Computed values

Crystal & Symmetry & Case & Theory & Result \\
\hline
SrHfB₂C₂ & P3̄m1 & - & r2SCAN & length of lattice vector a 2.965 Å; c 8.204 Å \\
Sc₄CNSe₂ & P2/m & - & r2SCAN & length of lattice vector a 6.014 Å; b-axis length 3.477 Å; c 6.409 Å; density ρ 4.746 g cm⁻³; avg. NN distance r_NN 2.427 Å; mean Se–neighbor distance (6 nearest neighbors) 2.727 Å \\
NaCaYF₆ & P3 & - & HSE06 & length of lattice vector a 5.993 Å; c 3.560 Å \\
MnAl (manganese aluminum) & Pm3̄m & Ta_Al center, 1 in 16 & r2SCAN & length of lattice vector a 3.042 Å; ⟨d_NN⟩ (dopant site, 8-fold coordination) 2.667 Å; relative change in mean atomic volume 1.041 % \\